DFT results

CH₂CCH on the (211) surface of rhodium was studied in rev-vdW-DF2, where its d_min(C–Rh), adsorbate C to surface Rh equals 2.02 angstrom, its carbon–hydrogen bond length in the adsorbate equals 1.10 angstrom and its longest C–C bond in the adsorbed species equals 1.47 angstrom.

CNH₂ on Al/Rh-terminated RhAl(110) was studied in rev-vdW-DF2, where its d_min(C–Rh), adsorbate C to surface Rh equals 1.99 angstrom, its carbon–nitrogen bond length in the adsorbate equals 1.32 angstrom and its nitrogen–hydrogen bond length in the adsorbate equals 1.02 angstrom.